Calculated properties

| compound | space group | theory | electronic density of states at the Fermi level N(E_F) [per eV per atom] |
|---|---|---|---|
| Ca2MgZn3Sn4 | P-4m2 | DFT-r2SCAN | 0.21 |
| Sc₃Cu₂Au | P3̄m1, trigonal | DFT-r2SCAN | 0.61 |
| chromium(II) phosphide | Pnma, orthorhombic | DFT-r2SCAN | 0.29 |
| Zr₂IrPdCu₂Al₂ | P4̄m2, tetragonal | DFT-r2SCAN | 0.50 |
| Sc₅Ta | Amm2, orthorhombic | DFT-r2SCAN | 0.99 |
| HfZr₂In₃ | Cmmm, orthorhombic | DFT-r2SCAN | 0.57 |
| Tl₃InSe₂ | C2/m, monoclinic | r2SCAN+rVV10 | 0.14 |
| La₂Mg₃ | P4/mmm, tetragonal | DFT-r2SCAN | 0.71 |
| rhombohedral Cr2Se3 | R-3 | DFT-r2SCAN | 0.031 |
| Sr₂RhAu₃Ge₄ | P4̄m2, tetragonal | DFT-r2SCAN | 0.46 |
| MgHfCu2 | Fm-3m | DFT-r2SCAN | 0.40 |
| Ti₈CN₄ | P4̄m2, tetragonal | DFT-r2SCAN | 0.56 |
| Ta4W3 | I4/mmm | DFT-r2SCAN | 0.82 |
| Ti₂CoNiIr₂Al₂ | P4̄m2, tetragonal | DFT-r2SCAN | 0.45 |
| Pt₇Sn₃ | C2/m, monoclinic | DFT-r2SCAN | 0.24 |
| Mg2Cu2Si | C2/c | DFT-r2SCAN | 0.26 |